PBEsol run on Cu2HgSnSeS2Te (Cm) finished: Debye temperature (elastic) = 214.3 K
PET-MAD-S 1.6 (machine-learned potential) run on PdSi₂ (Pnnm) finished: Debye temperature (elastic) = 387.8 K
HSE06 run on ZnSc₂O (R3̄m) finished: Debye temperature (elastic) = 520.1 K
r²SCAN run on Ti2Nb7 (C2/m), at 2 GPa finished: Debye temperature (elastic) = 265.5 K
PBEsol run on Ta₃Ru₃AgAl (Pmm2) finished: Debye temperature (elastic) = 329.8 K
PBEsol run on MgSnN₂ (R3̄m) finished: Debye temperature (elastic) = 648.0 K
PBEsol run on Au2Ag6As (Immm) finished: Debye temperature (elastic) = 202.1 K
r²SCAN run on Ag₃NbS₃Se (R3m) finished: Debye temperature (elastic) = 176.5 K
r²SCAN run on CdMg₄S₃Te₂ (Imm2) finished: Debye temperature (elastic) = 246.0 K
r²SCAN run on Ba3As2Sb (P-62m) finished: Debye temperature (elastic) = 176.9 K
HSE06 run on NiAs-type TiS finished: Debye temperature (elastic) = 605.5 K
PBEsol run on CrSn₂TaO₈ (Immm) finished: Debye temperature (elastic) = 540.1 K
r²SCAN run on Nb3W2 (C2/m) finished: Debye temperature (elastic) = 257.4 K
PBEsol run on BeZn₃Se₂Te₂ (Pmm2) finished: Debye temperature (elastic) = 269.1 K
r²SCAN run on NaHTe (P2₁/m) finished: Debye temperature (elastic) = 164.3 K
r²SCAN run on Mn₃Co₂IrSi₆ (C2/m) finished: Debye temperature (elastic) = 531.4 K